Simulation summary

formula; symmetry; functional; crystal density [g cm⁻³]; decomposition energy (negative if stable) [meV/atom]; cohesive energy (E_coh) [eV atom⁻¹]
AuAgLa2O6; C2/m; r2SCAN meta-GGA; 7.40; 91; 5.07